Simulation summary

HfO2 (Pca21, no. 29), tantalum replacing hafnium (Ta_{Hf}), net magnetization 1 μB (q = -2), 0 μB (q = -3), metastable geometry for q = -3; r2SCAN meta-GGA (remark: one charge is never the lowest (negative U); such values missed their lab check); reorganization energy in charge state -2, from the optimized geometry of charge state -3 1.15 eV; Huang–Rhys S of the final charge state -2 after a vertical transition at the geometry of charge state -3 44; effective vibrational quantum ħΩ at charge -2 along the generalized coordinate Q between charge states -2 and -3 21 meV; reorganization energy in charge state -3, from the optimized geometry of charge state -2 0.95 eV; Huang–Rhys S of the final charge state -3 after a vertical transition at the geometry of charge state -2 45; effective vibrational quantum ħΩ at charge -3 along the generalized coordinate Q between charge states -2 and -3 16 meV
2H-WS2, carbon replacing tungsten (C_{W}); HSE06 hybrid DFT; ZPL energy for electron capture by the 0 charge state 1.02 eV; relaxation energy E_rel (electron capture, initial charge 0) 0.06 eV; PL peak position for radiative electron capture by the 0 charge state 0.96 eV; photoluminescence linewidth at 300 K for recombination of a conduction-band electron with the defect in charge state 0 0.13 eV
R3m-phase InGaZnO4 doped on the Ga site at Hf/(Hf + Ga) = 11.1 at.% (1.4×10²¹ Hf atoms/cm³), crystalline, separate Ga and Zn layers, periodic dopants (q = 0), undoped r2SCAN cell, w/o SOC; r2SCAN meta-GGA (remark: the same calculation in HSE06 missed its lab check); Fermi energy referenced to the VBM 3.142 eV; upward shift of the absorption onset energy 1.405 eV; optical effective mass of electrons m*_opt 0.472 m_0; ω_p (unscreened) 2.00 eV
the reaction SiBr* → Br* + Si* on Si-terminated NbSi2(10-12); optB88-vdW//rev-vdW-DF2 (remark: not checked against measurements); surface reaction energy ΔE, each adsorbate in its own cell -0.22 eV